At the r2SCAN+rVV10 level, ethanethiol adsorbed on amorphous SiO2 with 4.1 OH/nm² (1.45 nm² cell) (remark: one patch of a glass that a learned potential made; the slab has a lower form) shows a shortest distance from the molecule's S to the surface's H of 2.38 Å and a net Bader charge of the adsorbed molecule of 0.07 e.